{"compound": "reaction Al(CH₃)₂Cl* → Al(CH₃)₂* + Cl* on Al/Ir-terminated IrAl(110) precovered with 7.8 Cl per nm²", "system": "1.02 nm² cell", "method": "r2SCAN+rVV10//rev-vdW-DF2", "remark": "the same calculation in rev-vdW-DF2 missed its lab check on clean surfaces' barriers; the surface itself rearranges; the layer rearranges into a higher form than its reference, and a lower one may exist; an adsorbed state may be short-lived; it may split as it lands; no saddle was found on the path; the reactant is unbound in this method, so this means little", "energy of the proposed path's top above the adsorbed reactant [eV]": 0.81}
{"compound": "the reaction Si3H8* → SiH3SiH2SiH2* + H* on Ni/Si-terminated NiSi(111) precovered with 1.9 dmap per nm²", "system": "1.54 nm² cell, dmap: 1-dimethylamino-2-propoxide", "method": "RPBE//rev-vdW-DF2", "remark": "an adsorbed state may be short-lived; it may split as it lands; the layer has a lower arrangement that the search missed; getting through the layer probably has a higher barrier; no saddle, as the path falls straight to the products; the reactant is unbound in this method, so this means little", "energy of the proposed path's top above the adsorbed reactant [eV]": 0.36}
{"compound": "reaction Ir(acac)* → Ir* + acac* on Ir(100)", "system": "acac: acetylacetonate", "method": "r2SCAN+rVV10//rev-vdW-DF2", "remark": "the same calculation in rev-vdW-DF2 missed its lab check; no saddle was found on the path", "energy of the proposed path's top above the adsorbed reactant [eV]": 0.90}
{"compound": "the reaction Ni(iPr-amd)* → Ni* + iPr-amd* on Al-terminated NiAl(100)", "system": "iPr-amd: N,N'-diisopropylacetamidinate", "method": "rev-vdW-DF2", "remark": "this method missed its lab check; no saddle was found on the path", "energy of the proposed path's top above the adsorbed reactant [eV]": 0.74}
{"compound": "dissociation of adsorbed RuO₃ into adsorbed RuO₂ and O on the Al/Ru-terminated RuAl(110) surface", "method": "rev-vdW-DF2", "remark": "this method missed its lab check; the barrier may be far too high, as the top wasn't joined to the reactant; no saddle, as the path falls straight to the products", "energy of the proposed path's top above the adsorbed reactant [eV]": 0.36, "energy of the proposed path's top relative to the gas-phase reactant [eV]": -5.00}
{"compound": "reaction AlH2(Cp)* → AlH(Cp)* + H* on Al/Cu-terminated η2-CuAl(001) (axes b < c < a)", "method": "r2SCAN+rVV10//rev-vdW-DF2", "remark": "the same calculation in rev-vdW-DF2 missed its lab check; no saddle was found on the path; the top lies below the separated reactants or products", "energy of the proposed path's top above the adsorbed reactant [eV]": 0.40, "energy of the proposed path's top relative to the gas-phase reactant [eV]": -1.99}
{"compound": "the reaction TiBr4* → TiBr3* + Br* on Si-terminated C54-TiSi2(111) precovered with 3.7 N(CH3)2 per nm²", "system": "1.36 nm² cell", "method": "r2SCAN+rVV10//rev-vdW-DF2", "remark": "the same calculation in rev-vdW-DF2 missed its lab check on clean surfaces' barriers; an adsorbed state may be short-lived; the surface itself rearranges; the layer rearranges into a higher form than its reference, and a lower one may exist; the barrier may be far too high, as the top wasn't joined to the reactant; no saddle, as the path falls straight to the products", "energy of the proposed path's top above the adsorbed reactant [eV]": 1.37}
{"compound": "dissociation of adsorbed CHCCHCC into adsorbed CHCC and CHC on the Al/Co-terminated CoAl(110) surface bearing 6.6 O atoms per nm²", "system": "0.91 nm² cell", "method": "RPBE//rev-vdW-DF2", "remark": "the layer rearranges into a higher form than its reference, and a lower one may exist; the barrier may be far too high, as the top wasn't joined to the reactant; no saddle, as the path falls straight to the products", "energy of the proposed path's top above the adsorbed reactant [eV]": 1.30, "energy of the proposed path's top above the separately adsorbed products [eV]": 1.83}
{"compound": "MoBr₄* → MoBr₃* + Br* on the Si-terminated Mo₅Si₃(110) surface", "method": "rev-vdW-DF2", "remark": "this method missed its lab check; it probably has a faster way to split; no saddle was found on the path", "energy of the proposed path's top above the adsorbed reactant [eV]": 0.36, "energy of the proposed path's top relative to the gas-phase reactant [eV]": -2.81}
{"compound": "dissociation of adsorbed WF₆ into adsorbed WF₅ and F on I-covered, Si-terminated tetragonal WSi₂(112) (4.8 I nm⁻²)", "system": "1.24 nm² cell", "method": "rev-vdW-DF2", "remark": "this method missed its lab check on clean surfaces' barriers; the surface itself rearranges; the layer rearranges into a higher form than its reference, and a lower one may exist; the barrier may be far too high, as the top wasn't joined to the reactant; no saddle, as the path falls straight to the products", "energy of the proposed path's top above the adsorbed reactant [eV]": 0.79, "energy of the proposed path's top relative to the gas-phase reactant [eV]": 0.57}
{"compound": "SiI₂N(CH₃)₂* → SiIN(CH₃)₂* + I* on Si-terminated HfSi(210) (b < c < a)", "method": "r2SCAN+rVV10//rev-vdW-DF2", "remark": "the same calculation in rev-vdW-DF2 missed its lab check; no saddle, as the path falls straight to the products", "energy of the proposed path's top above the adsorbed reactant [eV]": 0.13}
{"compound": "reaction Cu(acac)2* → Cu(acac)* + acac* on Al/Cu-terminated θ-CuAl2(101)", "system": "acac: acetylacetonate", "method": "r2SCAN+rVV10//rev-vdW-DF2", "remark": "the same calculation in rev-vdW-DF2 missed its lab check; it probably has a faster way to split; no saddle was found on the path; further bonds break past the saddle", "energy of the proposed path's top above the adsorbed reactant [eV]": 0.00, "energy of the proposed path's top relative to the gas-phase reactant [eV]": -4.61}
{"compound": "reaction HfCp(NH)Cl* → Hf(HCl)CpN* on Hf/N-terminated HfN(100)", "method": "optB88-vdW//rev-vdW-DF2", "remark": "the same calculation in rev-vdW-DF2 missed its lab check; probably too high; no saddle, and the path may rise further; a reactant or product has no intact minimum", "energy of the proposed path's top above the adsorbed reactant [eV]": 3.68}
{"compound": "reaction Al(C2H5)2(dmap)* → Al(C2H5)(dmap)* + C2H5* on Al-terminated Ni2Al3(10-11)", "system": "dmap: 1-dimethylamino-2-propoxide", "method": "RPBE//rev-vdW-DF2", "remark": "no saddle was found on the path", "energy of the proposed path's top above the adsorbed reactant [eV]": 0.50, "energy of the proposed path's top relative to the gas-phase reactant [eV]": 0.21}
{"compound": "reaction Mo(CO)₅* → Mo(CO)₄* + CO* on Mo/Si-terminated tetragonal MoSi₂(110)", "method": "r2SCAN+rVV10//rev-vdW-DF2", "remark": "the same calculation in rev-vdW-DF2 missed its lab check; a pose with a barely broken bond is lower; the barrier may be far too high, as the path may not begin at the reactant's lowest pose; no saddle, as the path falls straight to the products", "energy of the proposed path's top above the adsorbed reactant [eV]": 0.27}
{"compound": "cod dissociation from adsorbed Pt(CH₃)₂(cod) on Pt(111)", "system": "cod: 1,5-cyclooctadiene", "method": "r2SCAN+rVV10//rev-vdW-DF2", "remark": "the same calculation in rev-vdW-DF2 missed its lab check; it probably has a faster way to split; no saddle, and the path may rise further", "energy of the proposed path's top above the adsorbed reactant [eV]": 0.36, "energy of the proposed path's top relative to the gas-phase reactant [eV]": -2.31}